First-principles data

Calculations on the second transition state in the aqueous cleavage of the Si-N bond of Si(OH)3-NHSiH3 (a cluster model of silicon nitride) by water (helped by NH4⁺) (3 further explicit waters, etchant at 1 mol/L, associative path; at this point: 2 H transfers) with ωB97M-V/SMD//B3LYP-D4 yield a WBI of the Si–N bond to the leaving group of 0.43, an IAO net charge q(Si) of the central atom of 1.86 e and an IAO atomic charge on the departing N atom of -0.93 e.
Calculations on TS2 for H2SO4-assisted Si–N hydrolysis of Si(NH2)2F-NHSiH3 (Si3N4 cluster model) in water (3 further explicit waters, etchant at 1 mol/L, its parts already together, associative path; at this point: 2 H transfers) with ωB97M-V/SMD//B3LYP-D4 yield a WBI of the Si–N bond to the leaving group of 0.82, an IAO net charge q(Si) of the central atom of 1.82 e and an IAO atomic charge on the departing N atom of -1.17 e.
Calculations on the first transition state in the aqueous cleavage of the Si-N bond of Si(NH2)F2-N(SiH3)2 (a cluster model of silicon nitride) by HF with H3O⁺ (3 further explicit waters, etchant at 1 mol/L, its parts already together, associative path; at this point: Si-F forms and H transfer) with ωB97M-V/SMD//B3LYP-D4 yield a WBI of the Si–N bond to the leaving group of 0.87, an IAO net charge q(Si) of the central atom of 2.01 e and an IAO atomic charge on the departing N atom of -1.34 e.
Calculations on the first intermediate in the aqueous cleavage of the Si-N bond of Si(OSiH3)(NH2)2-NHSiH3 (a cluster model of silicon oxynitride) by HF with H3O⁺ (3 further explicit waters, etchant at 1 mol/L, its parts already together, associative path; at this point: adduct) with ωB97M-V/SMD//B3LYP-D4 yield a WBI of the Si–N bond to the leaving group of 0.79, an IAO net charge q(Si) of the central atom of 1.79 e, an IAO atomic charge on the departing N atom of -1.17 e and a Wiberg bond index of the newly formed Si–F bond of 0.46.
Calculations on the first transition state in the aqueous cleavage of the Si-N bond of Si(OSi(OH)3)(OH)2-NHSiH3 (a cluster model of nitride with silica on it) by H3PO4 (3 further explicit waters, etchant at 1 mol/L, associative path; at this point: Si-O forms) with ωB97M-V/SMD//B3LYP-D4 yield a WBI of the Si–N bond to the leaving group of 0.55, an IAO net charge q(Si) of the central atom of 1.91 e, an IAO atomic charge on the departing N atom of -0.94 e and a WBI(Si–O, forming) of 0.08.
With ωB97M-V/SMD//B3LYP-D4, we obtain for the second transition state in the aqueous cleavage of the Si-N bond of Si(NH2)3-N(CH3)SiH3 (a cluster model of SiCN) by water (3 further explicit waters, in pure water, associative path; at this point: H transfer) a WBI of the Si–N bond to the leaving group of 0.50, an IAO net charge q(Si) of the central atom of 1.71 e and an IAO atomic charge on the departing N atom of -0.87 e.
Calculations on the third intermediate in the aqueous cleavage of the Si-N bond of Si(NH2)(OH)2-NHSiH3 (a cluster model of silicon nitride) by HF2⁻ (3 further explicit waters, etchant at 1 mol/L, associative path; at this point: adduct) with ωB97M-V/SMD//B3LYP-D4 yield a WBI of the Si–N bond to the leaving group of 0.41, an IAO net charge q(Si) of the central atom of 1.85 e, an IAO atomic charge on the departing N atom of -0.95 e and a Wiberg bond index of the newly formed Si–F bond of 0.56.
Calculations on the second TS of Si-N bond scission by the NH2O⁻ ion in aqueous solution (Si(NH2)3-N(SiH3)2 cluster model of silicon nitride) (3 further explicit waters, etchant at 1 mol/L, associative path; at this point: Si-N breaks) with ωB97M-V/SMD//B3LYP-D4 yield a WBI of the Si–N bond to the leaving group of 0.14, an IAO net charge q(Si) of the central atom of 1.75 e and an IAO atomic charge on the departing N atom of -1.37 e.